First-principles data

| compound | symmetry | case | functional | remark | result |
|---|---|---|---|---|---|
| TiSi2 | Fddd | free-standing 0.64 nm thick (001) film, with a the shortest axis and c the longest, 3 atomic layers, with 5.1 H atoms/nm² adsorbed in an ordered layer on the top face | r²SCAN | - | relaxed interlayer spacing (layers 1 and 2 from the top) 2.171 Å; relaxed interlayer spacing (layers 2 and 3 from the top) 2.166 Å |
| NiAl | Pm-3m | free-standing 1.21 nm thick (110) film, 6 atomic layers, with 8.6 Cl atoms/nm² adsorbed in an ordered layer on the top face | r²SCAN | - | relaxed interlayer spacing (layers 1 and 2 from the top) 1.971 Å; relaxed interlayer spacing (layers 2 and 3 from the top) 2.044 Å; relaxed interlayer spacing (layers 3 and 4 from the top) 2.032 Å |
| CoSi | P213 | free-standing 1.75 nm thick (100) film, 32 atomic layers, both faces Co/Si-terminated and cut 0.87 Å above the next Co/Si layer | r²SCAN | magnetic here, unlike the bulk, perhaps spuriously | relaxed interlayer spacing (layers 1 and 2 from the top, negative as they have swapped) -0.023 Å; relaxed interlayer spacing (layers 2 and 3 from the top) 0.608 Å; relaxed interlayer spacing (layers 3 and 4 from the top) 0.267 Å |
| Cu | Fm-3m | free-standing 0.72 nm thick (100) film, 4 atomic layers, with 7.8 H atoms/nm² adsorbed in an ordered layer on the top face | r²SCAN | - | relaxed interlayer spacing (layers 1 and 2 from the top) 1.819 Å; relaxed interlayer spacing (layers 2 and 3 from the top) 1.806 Å; relaxed interlayer spacing (layers 3 and 4 from the top) 1.745 Å |